Calculated properties

According to DFT-r2SCAN, Lu3BiO3 (C2/m) has a mean bond length at the Lu site for 4-fold coordination of 2.250 Å.
According to DFT-r2SCAN, Ag2LuO4Y3 (Amm2) has a mean bond length at the Lu site for 4-fold coordination of 2.187 Å.